Compound & Case & Theory & Remark & Result \\
\hline
two-layer heterojunction with MoS$_{2}$ above and polar α-In$_{2}$Se$_{3}$ below & √7×√7 on 2×2 cells, rotated by 19°, the polar layer strained to fit, as the polar layer's dipole switches from away from MoS2 to toward it & optB86b-vdW & not checked against measurements & change in areal energy density 1.15 meV/Å^2; ESP step change (top-side vacuum minus bottom-side vacuum) 2.078 V; variation of the conduction band offset (CBO), taken as MoS$_{2}$ minus the polar layer -0.981 eV; change in the atom-averaged electrostatic potential difference V(MoS$_{2}$) − V(polar layer) 0.984 V \\
two-layer heterojunction with PtS$_{2}$ above and polar α-In$_{2}$Se$_{3}$ below & 2×2 on √3×√3 cells, rotated by 30°, the polar layer strained to fit, as the polar layer's dipole switches from away from PtS2 to toward it & rev-vdW-DF2 & not checked against measurements & change in areal energy density 0.91 meV/Å^2; ESP step change (top-side vacuum minus bottom-side vacuum) 2.193 V; change in the atom-averaged electrostatic potential difference V(PtS$_{2}$) − V(polar layer) 1.060 V \\
MoS$_{2}$ monolayer supported on a polar α-In$_{2}$Se$_{3}$-like Ga$_{2}$S$_{3}$ monolayer & 2×2 on √3×√3 cells, rotated by 30°, the polar layer strained to fit, as the polar layer's dipole switches from away from MoS2 to toward it & optB86b-vdW & not checked against measurements & change in areal energy density 0.63 meV/Å^2; ESP step change (top-side vacuum minus bottom-side vacuum) 2.709 V; VBO change (MoS$_{2}$ edge minus polar-layer edge) -1.281 eV; change in the atom-averaged electrostatic potential difference V(MoS$_{2}$) − V(polar layer) 1.318 V \\
monolayer MoSe2 on a polar monolayer of CuBiP2Se6 & 2×2 on 1×1 cells, the polar layer strained to fit, as the polar layer's dipole switches from away from MoSe2 to toward it & rev-vdW-DF2 & not checked against measurements & change in areal energy density -1.03 meV/Å^2; ESP step change (top-side vacuum minus bottom-side vacuum) 0.644 V; change in the atom-averaged electrostatic potential difference V(MoSe$_{2}$) − V(polar layer) 0.343 V \\